DFT results

PBEsol gives tetragonal AgInGeO4 (space group I-4, No. 82) an atomic volume of 16.2 Å³/atom.
MACE-MPA-0 (machine-learned potential) predicts that cubic Ba2OsH6 (space group Fm-3m, No. 225) has an atomic volume of 14.8 Å³/atom.
r2SCAN predicts that monoclinic ordered Sr0.5Ca0.5Ag2 (space group C2, No. 5) has an atomic volume of 24.3 Å³/atom.
PBEsol predicts that orthorhombic Cu2CdSiS2Te2 (space group Fmm2, No. 42) has an atomic volume of 22.7 Å³/atom.
LDA gives tetragonal silver tetrabromomercurate (space group I-4, No. 82) an atomic volume of 28.0 Å³/atom.
PET-OMAD-S (machine-learned potential) predicts that monoclinic ordered Cd0.1Hg0.1Zn0.8S0.2Te0.8 (space group Cm, No. 8) has an atomic volume of 27.4 Å³/atom.
PET-OMat-S (machine-learned potential) gives Hf2Nb2CN2 (space group Imm2) an atomic volume of 13.0 Å³/atom.
r2SCAN predicts that rhombohedral ScCuAg4 (space group R3m, No. 160) has an atomic volume of 17.4 Å³/atom.
r2SCAN gives orthorhombic AgHS (space group Ama2, No. 40) an atomic volume of 17.8 Å³/atom.
rVV10 gives rhombohedral MnPdTe2 (space group R3m, No. 160) an atomic volume of 26.2 Å³/atom.
HSE06 gives BaPdO3 (space group P63mc) an atomic volume of 15.1 Å³/atom.
PBEsol gives tetragonal FeCo4Al5 (space group P4/mmm, No. 123) an atomic volume of 11.3 Å³/atom.